Simulation summary

## AlMgSiN3 (P21, No. 4)
HSEsol results
frequency of the lowest Γ-point optical mode (negative values denote imaginary frequencies): 245.5 1/cm

## L12 CrPt3 (Pm-3m)
r²SCAN results
frequency of the lowest Γ-point optical mode (negative values denote imaginary frequencies): 119.2 1/cm

## HgRh2Nb (I4/mmm, No. 139), +2% (001) biaxial strain
r²SCAN results
frequency of the lowest Γ-point optical mode (negative values denote imaginary frequencies): 94.03 1/cm

## MoHf2C3 (P-3m1, No. 164)
PET-OMat-S (machine-learned potential) results
frequency of the lowest Γ-point optical mode (negative values denote imaginary frequencies): 104.9 1/cm

## AgNO3 (R-3c, No. 167)
vdW-DF2 results
frequency of the lowest Γ-point optical mode (negative values denote imaginary frequencies): -49.66 1/cm

## SrN3F (P21/m, No. 11)
r²SCAN results
frequency of the lowest Γ-point optical mode (negative values denote imaginary frequencies): 85.62 1/cm
mean clamped-ion dielectric constant: 2.732
polarization-averaged long-wavelength refractive index: 1.653

## ZnAu2SiS2Te2 (C2, No. 5)
PBEsol results
frequency of the lowest Γ-point optical mode (negative values denote imaginary frequencies): 35.26 1/cm

## NbHfN2 (P63/mmc, No. 194)
PET-MAD-S 1.6 (machine-learned potential) results
frequency of the lowest Γ-point optical mode (negative values denote imaginary frequencies): 80.29 1/cm